Computed values

one B atom filling a single Nb vacancy 1.2 Å beneath the Si-terminated (10-12) facet of NbSi2, boron relaxes away from the ideal site; rev-vdW-DF2 (remark: metastable, as the impurity lies lower away from the site); height of B above the clean surface's top atoms: -1.83 Å; displacement of B from the lattice site: 1.04 Å; distance from B to the nearest Si: 2.05 Å; distance from B to the nearest Nb: 2.50 Å; Bader charge of B: -1.19 e; largest displacement of a host atom: 1.13 Å
B in place of one Co atom 2.1 Å below the Al/Co-terminated CoAl(110) surface, B relaxes off the site; rev-vdW-DF2; height of B above the clean surface's top atoms: -1.11 Å; displacement of B from the lattice site: 1.34 Å; distance from B to the nearest Co: 2.06 Å; distance from B to the nearest Al: 2.18 Å; Bader charge of B: -0.81 e; largest displacement of a host atom: 0.94 Å
B in place of one Sc atom 2.6 Å below the Sc-terminated ScSi(010) surface, axes c < a < b, B relaxes off the site; rev-vdW-DF2 (remark: metastable, as a structure with a displaced host atom lies over 1 eV lower); height of B above the clean surface's top atoms: -3.53 Å; displacement of B from the lattice site: 1.65 Å; distance from B to the nearest Si: 2.16 Å; distance from B to the nearest Sc: 2.37 Å; Bader charge of B: -1.24 e; largest displacement of a host atom: 0.37 Å
B in place of one Mo atom in the top plane of the stepped Mo(321) surface; rev-vdW-DF2; height of B above the clean surface's top atoms: -0.51 Å; displacement of B from the lattice site: 0.71 Å; distance from B to the nearest Mo: 2.26 Å; Bader charge of B: -0.80 e; largest displacement of a host atom: 0.07 Å